Task: estimate the HSE06 result for an O vacancy with added H near the interface of amorphous Al2O3 on bixbyite In2O3(001) (7.3 Å into the bixbyite In2O3 from interface 1) (remark: one site in one model; one charge is only metastable; the passivant doesn't stay bonded at the defect; its depth differs with its charge; this method missed its lab check).
Answer: ε(+3/+2) − E$_{VBM}$ of bixbyite In$_{2}$O$_{3}$ 3.22 eV